First-principles data

At the r²SCAN level, substitutional Sb on the As site at a perfect screw dislocation in GaAs in F-43m (Burgers vector 1/2⟨110⟩, line along ⟨110⟩, core structure: glide set, reconstructed with a double period, one defect per 16.0 Å of line) shows a nearest-neighbor distance of Sb at the dislocation core, charge state 0 of 2.59 Å, a Löwdin atomic charge of Sb at the dislocation core (defect charge state 0) of 0.32 e, a core-centre distance of the minimum-energy site, charge 0 of 0.7 Å and a percentage excess in Voronoi volume, in the pristine core, at its preferred site in charge state 0 of 5.6 %.